Crystal & Symmetry & Case & Method & Remark & Result \\
\hline
SrIn$_{2}$P$_{2}$ & R$\bar{3}$m, #166 & - & PBEsol & - & E$_{f}$ -0.6 eV atom⁻¹ \\
Ta$_{5}$AlSi$_{2}$ & I4/mcm, #140 & - & PET-OMAD-S (machine-learned potential) & - & bulk modulus 191 GPa \\
HfTa$_{3}$V$_{8}$ & P3m1, #156 & - & HSE12s & - & N(E) within ~0.4 eV of E$_{F}$ 1.062 states/eV per atom \\
VAl$_{5}$ & - & (10-10) film, t$_{film}$ ≈ 13 Å, surface ∥ parent {11-20}_hex, Ga replacing the outermost Al & r²SCAN & doubtful & magnetic moment per atom 0.2 μB per atom \\
monoclinic As$_{2}$Cu$_{2}$K$_{3}$Rb & Pm, #6 & - & optB86b-vdW & - & calculated largest spacing between adjacent energy levels near the Fermi level 1.034 eV; calculated energy gap between occupied and unoccupied states 1.034 eV \\
TiP$_{2}$S$_{6}$ & R3, #146 & neutral $\mathrm{v_{Ti}}$, 36-atom supercell, referenced to the pure elements & r2SCAN+D3(BJ)-ATM & - & E$_{f}$ 8.8 eV \\
Pt$_{6}$Cu$_{8}$SnPb & P$\bar{1}$, #2 & - & PBEsol & - & cell volume per atom 14 Å^3/atom \\
MgCoCrS4 & Imma & Al substituting for Cr, 1 in 4 & PBEsol & - & net spin magnetisation per cell 9 μ_B; largest atomic spin magnetic moment 2.690 μ_B \\
Fe$_{5}$AlSi$_{4}$ & P4/mmm, #123 & (110) facet, 7.8 Å thick film & HSE12s & - & WF 4.7 eV \\
delafossite LaCuO2 & R-3m & Cr substituting for Cu, 1 in 8 & HSE06 & doubtful: differences from other cells or methods may come from unequal k-meshes, smearings or other settings & largest atomic spin magnetic moment 3.420 μ_B \\
Ga3Al5As7Sb & Cm & - & r²SCAN & - & unit-cell edge length a 13.45 Å; b-axis length 4.060 Å; unit-cell parameter c 14.05 Å \\
Sn5PbSiO8 & P-4m2 & middle pair & HSE06 & doubtful: the cells may differ in a second way, such as a distortion that only some of them made, so their differences needn't come from the stated change & pair interaction energy (negative = attractive) 0.044 eV \\
VPd$_{2}$Cu & P4/mmm, #123 & (110) facet, 7.7 Å thick film & HSE06 & - & WF 4.5 eV \\
YAgSSe & P2$_{1}$, #4 & $\mathrm{As_{Se}}$, 1-in-8 replacement & r²SCAN & - & largest atomic spin magnetic moment 0.236 μ_B \\
NbMo$_{3}$S$_{3}$Se$_{5}$ & Cm, #8 & $\mathrm{N_{S}}$ (next to 2 Mo and 1 Nb), 1-in-6 replacement & GFN1-xTB (tight binding) & doubtful: it relaxed to a cell whose proportions differ from the given one's by over 8% & N(E) within ~0.4 eV of E$_{F}$ 0.447 states/eV per atom \\
SrAg$_{2}$Zn & R3m, #160 & - & rev-vdW-DF2 & - & N(E) within ~0.2 eV of E$_{F}$ 0.433 states/eV per atom; avg. Fermi velocity v$_{F}$ 7.581 10⁵ m/s \\
HfTaAg & P4/nmm, #129 & (001) facet, 9.6 Å thick film & MS-PBEl & - & WF 4.1 eV \\
LaRu$_{2}$GeP & I4mm, #107 & neutral $\mathrm{Ge_{Ru}}$, calculated in a cell of 25 atoms & r2SCAN+SOC & - & N(E) within ~0.4 eV of E$_{F}$ 0.481 states/eV per atom \\
V$_{4}$SnC$_{2}$Se & P$\bar{6}$m2, #187 & - & rev-vdW-DF2 & - & N(E) within ~0.2 eV of E$_{F}$ 0.706 states/eV per atom \\
Fe$_{12}$PtPd$_{3}$ & Im$\bar{3}$m, #229 & neutral $\mathrm{Pt_{Pd}}$, 32-atom supercell, referenced to the pure elements & r²SCAN & - & E$_{f}$ -0.7 eV \\
MgCu$_{2}$SiSe$_{4}$ & I$\bar{4}$2m, #121 & $\mathrm{Ge_{Si}}$, 1-in-4 replacement & RS-DDH & - & calculated largest spacing between adjacent energy levels near the Fermi level 1.532 eV; calculated energy gap between occupied and unoccupied states 1.532 eV \\
RuRhAl$_{2}$ & Fm$\bar{3}$m, #225 & $\mathrm{Ir_{Rh}}$, 1-in-8 replacement & HSE06 & doubtful & N(E) within ~0.4 eV of E$_{F}$ 0.240 states/eV per atom \\
K$_{4}$ThO$_{4}$ & C2/m, #12 & neutral $\mathrm{Th_{K}}$ (4-fold site), 27-atom supercell, referenced to the pure elements & BEEF-vdW & doubtful: it includes the strain energy of another functional's geometry & E$_{f}$ -2.9 eV \\
In$_{2}$AlNAs$_{2}$ & I$\bar{4}$m2, #119 & (100) facet, 7.9 Å thick film & r²SCAN & - & average nearest-neighbor distance 2.298 Å; geometric slab thickness excluding atomic radii 6.645 Å; smallest interatomic separation 2.135 Å \\
Co$_{2}$NiCu$_{5}$ & Pmm2, #25 & neutral $\mathrm{v_{Cu}}$ (site 1 of 5), 32-atom supercell, referenced to the pure elements & BEEF-vdW & doubtful: it includes the strain energy of another functional's geometry & E$_{f}$ 0.7 eV \\
Mg$_{2}$Co$_{3}$Ga & P6$_{3}$/mmc, #194 & (10$\bar{1}$0) facet, 12.6 Å thick film & PBEsol & - & N(E) within ~0.2 eV of E$_{F}$ 0.975 states/eV per atom; spin polarization around the Fermi energy -53.05 %; largest atomic spin magnetic moment 1.364 μ_B \\
MgCu2Se2 & R-3m & (11-20) surface, 7.8 Å film & r²SCAN & - & calculated smallest valence-to-conduction band gap at the same k-point 1.185 eV \\
IrCuZnGa & I$\bar{4}$m2, #119 & (100) facet, 3.8 Å thick film & PBEsol & doubtful & WF 4.3 eV \\
In$_{2}$Al$_{5}$As$_{6}$Sb & R3m, #160 & - & HSE06 & doubtful & calculated largest spacing between adjacent energy levels near the Fermi level 0.483 eV \\
GaAlAsSb & Pmm2, #25 & (010) facet, 18.8 Å thick film & TASK & - & VBM depth below vacuum 4.9 eV \\
Fe$_{3}$Pt & Pm$\bar{3}$n, #223 & $\mathrm{Pd_{Pt}}$, 1-in-8 replacement & MS-PBEl & - & N(E) within ~0.4 eV of E$_{F}$ 0.545 states/eV per atom; spin polarization around the Fermi energy -44.19 %; net spin magnetisation per cell 71.3 μ_B; largest atomic spin magnetic moment 2.849 μ_B \\
InAuZrTe$_{3}$ & Cmcm, #63 & - & PBEsol & - & N(E) within ~0.4 eV of E$_{F}$ 0.271 states/eV per atom; VRH shear modulus G 20.21 GPa; Young's modulus (Voigt–Reuss–Hill average) 51.11 GPa; Hill-averaged Poisson ratio 0.264; v$_{L}$ (polycrystal) 2.769 km/s; transverse sound velocity v$_{t}$ of the polycrystalline aggregate 1.567 km/s \\